formula	symmetry	case	functional	remark	result
(101)-oriented α-cristobalite SiO2 with 4.9 × 10¹⁴ surface F atoms/cm²	-	surface Si atom (bonded to F and 3 O, and to N of the adsorbate; 1.2 Å below the adsorbate-free surface's top heavy atom) beside intact adsorbed Sn(NMe2)4, 0.61 nm⁻² coverage	r²SCAN on r²SCAN+rVV10 geometries	-	ground-state Bader charge of Si 3.23 e; atoms-in-molecules (AIM) charge on Si with the core vacancy present and its charge counted 3.37 e
bare (010) surface of NiSi (space group Pnma, b < a and b < c)	-	surface Si atom (bonded to 4 Ni and Si, and to Hf and I of the adsorbate; 0.1 Å below the adsorbate-free surface's top heavy atom) beside intact adsorbed HfI4, 0.89 nm⁻² coverage	r²SCAN on r²SCAN+rVV10 geometries	the thin slab distorts; the surface is metastable, as it has a lower form; partly dissociated, with a bond stretched by over 18%; at best metastable, as a reacted form is lower	ground-state Bader charge of Si 0.23 e; atoms-in-molecules (AIM) charge on Si with the core vacancy present and its charge counted -0.50 e
pristine (0001) facet of β-phase Si3N4	-	surface Si atom (bonded to 3 N, and to Si of the adsorbate; 0.2 Å below the adsorbate-free surface's top heavy atom) beside reacted Si2H6 (split into SiH2 (on N and Si), H (on Si) and SiH3 (on N and Si)), 0.67 nm⁻² coverage	r²SCAN on r²SCAN+rVV10 geometries	the surface is metastable, as it has a lower form; other products may be lower	ground-state Bader charge of Si 2.14 e; atoms-in-molecules (AIM) charge on Si with the core vacancy present and its charge counted 1.79 e
Cu2O(111) (clean surface)	-	Si atom (in C6H16NSi; bonded to 2 H and N, and to O and Cu of the surface) of reacted SiH3(NiPr2) (split into C6H16NSi (on Cu and O) and H (on Cu)), 0.81 nm⁻² coverage	r²SCAN on r²SCAN+rVV10 geometries	another termination may be more stable; the surface is metastable, as it has a lower form; includes a rearrangement of the slab; other products may be lower	ground-state Bader charge of Si 2.86 e; atoms-in-molecules (AIM) charge on Si with the core vacancy present and its charge counted 2.33 e; increase in the adsorbate's Bader electron population with the core hole (an overestimate of the charge transfer) 0.46
4H-SiC	-	B replacing Si adjacent to Cl replacing C (BSi–ClC), 4H polytype, charge 0, on the C site with 4 Si at 1.88 to 1.90 Å and the Si site with 4 C at 1.88 to 1.89 Å, atom: Si with 3 C at 1.85 Å and 3 Si at 2.48 to 2.49 Å, 2.6 Å from the defect	r²SCAN	-	ground-state Bader charge of Si 1.94 e; change in Si Bader charge relative to the perfect crystal -0.80 e
bare Ti(0001) slab	-	Si atom (in SiH3; bonded to 3 H, and to 3 Ti of the surface) of the adsorbed product of the step SiH4 → SiH3* + H*, 0.84 nm⁻² coverage	r²SCAN on r²SCAN+rVV10 geometries	the product may have lower forms	ground-state Bader charge of Si 0.96 e; atoms-in-molecules (AIM) charge on Si with the core vacancy present and its charge counted 0.12 e; increase in the adsorbate's Bader electron population with the core hole (an overestimate of the charge transfer) 0.92
zinc-blende BN	-	C replacing N adjacent to Si replacing B (CN–SiB), charge 0, atom: Si with 1 C at 1.69 Å and 3 N at 1.70 Å, part of the defect	r²SCAN	-	ground-state Bader charge of Si 3.01 e
In0.5Ga0.5As(110) (clean surface)	-	Si atom (in H2ISi; bonded to 2 H and I, and to As of the surface) of reacted SiH2I2 (split into H2ISi (on As) and I (on In)), 0.69 nm⁻² coverage	r²SCAN on r²SCAN+rVV10 geometries	the alloy is an ordered stand-in; other products may be lower	ground-state Bader charge of Si 2.12 e; atoms-in-molecules (AIM) charge on Si with the core vacancy present and its charge counted 0.85 e; increase in the adsorbate's Bader electron population with the core hole (an overestimate of the charge transfer) 0.90
Si0.5Ge0.5(100), with OH on each dimer's Si and H on its Ge, on alternate sides of the row	-	surface Si atom (bonded to 2 Si and Ge, and to F of the adsorbate; 2.9 Å below the adsorbate-free surface's top heavy atom) beside reacted ClF3 (split into Cl (on Si) and 3 × F (on Si)), coverage 0.82 per nm²	r²SCAN on r²SCAN+rVV10 geometries	one random arrangement of the alloy; other products may be lower	ground-state Bader charge of Si 0.91 e; atoms-in-molecules (AIM) charge on Si with the core vacancy present and its charge counted -0.06 e
TaN	#189	interstitial Si (Si_i) diffusion	r²SCAN	-	Bader charge on Si in the most stable configuration 0.03 e; magnetic moment of the silicon atom in the minimum-energy configuration 0 μB; relaxation volume in the lowest-energy state 17.8 Å3; minimum Si-N distance in the ground state 1.97 Å; minimum Si-Ta distance in the ground state 2.27 Å
Si(100)-(2×1), with one OH and one H on each dimer, and every OH on the same side of the row	-	surface Si atom (bonded to 3 Si, and to F of the adsorbate; 2.9 Å below the adsorbate-free surface's top heavy atom) beside reacted SF4 (split into F2S (with no bond to the surface) and 2 × F (on Si)), coverage 0.85 per nm²	r²SCAN on r²SCAN+rVV10 geometries	the surface is metastable, as it has a lower form; other products may be lower	ground-state Bader charge of Si 0.60 e; atoms-in-molecules (AIM) charge on Si with the core vacancy present and its charge counted -0.39 e
clean anatase TiO2(101)	-	Si atom (bonded to 2 H and 2 I) of intact adsorbed SiH2I2, 0.86 nm⁻² coverage	r²SCAN on r²SCAN+rVV10 geometries	at best metastable, as a reacted form is lower	ground-state Bader charge of Si 2.35 e; atoms-in-molecules (AIM) charge on Si with the core vacancy present and its charge counted 1.01 e; increase in the adsorbate's Bader electron population with the core hole (an overestimate of the charge transfer) 0.12
bare C54-TiSi2(001)	-	surface Si atom (bonded to Si and 2 Ti, and to O and C of the adsorbate; 0.2 Å below the adsorbate-free surface's top heavy atom) beside reacted Mo(CO)6 (split into C6MoO5 (on Si and Ti) and O (on Si and Ti)), coverage 0.64 per nm²	r²SCAN on r²SCAN+rVV10 geometries	the thin slab distorts; the surface is metastable, as it has a lower form; other products may be lower	ground-state Bader charge of Si 1.06 e; atoms-in-molecules (AIM) charge on Si with the core vacancy present and its charge counted 0.40 e
uncovered (111) face of In2O3 in its bixbyite form	-	Si atom (bonded to 2 N and 2 C) of intact adsorbed SiMe2(NMe2)2, 0.56 nm⁻² coverage	r²SCAN on r²SCAN+rVV10 geometries	-	ground-state Bader charge of Si 2.89 e; atoms-in-molecules (AIM) charge on Si with the core vacancy present and its charge counted 2.23 e; increase in the adsorbate's Bader electron population with the core hole (an overestimate of the charge transfer) 0.19
MoP	#187	Si diffusion by exchange with a vacancy, substitutional on the Mo site, paired with V_Mo	r²SCAN	a structure wasn't relaxed in its final electronic state	Bader charge on Si at the saddle point 1.17 e; magnetic moment of Si at the transition state 0.03 μB; relaxation volume at the saddle point 9.1 Å3; shortest Si-P interatomic distance at the saddle point 2.20 Å; shortest Si-Mo interatomic distance at the saddle point 2.39 Å
cubic Y2O3	Ia-3	Ge on Y's site next to Si on Y's site, charge +2, on the Y site with 6 O at 2.25 to 2.33 Å, atom: Si with 4 O at 1.66 to 1.69 Å, part of the defect	r²SCAN	-	ground-state Bader charge of Si 3.18 e